- HZO (Pc), complex of N at the O position and N at the O position, polar orthorhombic phase, Hf and Zr in alternate (001) planes, charge -1, spin 1/2, on the O site with 2 Hf and 1 Zr at a mean 2.11 Å and the O site with 2 Hf and 2 Zr at a mean 2.19 Å, about C1 symmetry, nucleus: Zr with 5 O at 2.06 to 2.29 Å and 2 N at 2.09 to 2.21 Å, 2.21 Å from the atom with the most spin: DD-PBE0 on HSE06 geometries (remark: this charge is never the stable one; the isotropic part is numerically unsure by about 3 MHz; the isotropic part lacks core polarization) isotropic ⁹¹Zr HFCC 13.3 MHz
- [Pd(C₂H₈N₂)₂]2+ (solvent: water), square planar, singlet, ligand bound by 4 amine N; ligand, in any protonation state: ethylenediamine: B3LYP-D4/C-PCM with no outer waters maximum harmonic vibrational wavenumber 3528 cm^-1